| crystal | symmetry | case | theory | specific surface energy [J m⁻²] |
|---|---|---|---|---|
| TaTiCN(11-20) surface | R3m | 9.2 Å thick layer | PET-MAD-S 1.6 (machine-learned potential) | 3.3 |
| AlScN2(10-10) surface | R-3m | 5.2 Å thick layer | LDA | 3.2 |